Computed values

crystal & symmetry & system & method & result \\
\hline
AgPt2Ta & Pmm2, orthorhombic & - & MS2 & average DOS within approximately ±0.2 eV of the Fermi level 0.581 states/eV per atom; average electron speed at the Fermi level 5.167 10⁵ m/s \\
Li4NCl & R-3m & +1% biaxial strain in the (0001) plane & PET-OMat-S (machine-learned potential) & lattice thermal conductivity at room temperature, averaged over x, y and z 2.199 W/m·K; in-plane (⊥ c) lattice thermal conductivity at room temperature 2.453 W/m·K; lattice thermal conductivity in the c direction at room temperature 1.691 W/m·K; average κ_L at room temperature (isotopically pure) 2.219 W/m·K \\